DFT results

Formula; System; Functional; Remark; ε(+2/+1) − E_VBM, a-InGa3Zn2O8 [eV]
O vacancy near the amorphous Al2O3/amorphous InGa3Zn2O8 interface; a-InGa3Zn2O8 side, 3.9 Å from interface 2, local coordination 2 Ga + 1 Zn; TASK; "one site in one model; a metastable level in HSE06; the glass itself may hold the carrier; a lower structure may be missing; the same calculation in HSE06 missed its lab check"; 2.32
O vacancy near the amorphous HfO2/amorphous InGa3Zn2O8 interface; d_int = 6.3 Å (in a-InGa3Zn2O8, from interface #1); r2SCAN meta-GGA; "one site in one model; one charge is only metastable; the glass itself may hold the carrier; a nearby site is lower; a lower state of another sort isn't counted; a lower structure may be missing; the same calculation in HSE06 missed its lab check"; 1.79